DFT results

| crystal | space group | system | theory | remark | result |
|---|---|---|---|---|---|
| CuGe2P3 | Cm | - | DFT (PBEsol) | - | average DOS within approximately ±0.4 eV of the Fermi level 0.115 states/eV per atom |
| rhombohedral Be₅STe₄ | R3m | +2% biaxial strain parallel to (101̄0) | r2SCAN meta-GGA | without LO-TO splitting | highest phonon wavenumber at q = 0 (without LO–TO splitting) 561 cm^-1 |